First-principles data

Q: What does r²SCAN give for a neutral V_{As} center (next to 1 As, 2 Au and 1 Ni) in Au3NiAs8 in R-3 (24-atom cell)?
A: The mean outward NN displacement Δr around the defect is -0.032 angstrom and the maximum host-atom displacement is 0.280 angstrom.

Task: estimate the r²SCAN result for a neutral V_{O} center in Y3NO3 in R-3m (28-atom cell).
Answer: mean outward NN displacement Δr around the defect 0.056 angstrom and maximum host-atom displacement 0.135 angstrom